First-principles data

Formula; Space group; Case; Theory; Remark; Formation energy [eV]
Ta2NbMo3; P4/mmm; neutral antisite molybdenum on the tantalum sublattice, 24-atom supercell, referenced to the pure elements; AM05; doubtful: it includes the strain energy of another functional's geometry; 0.27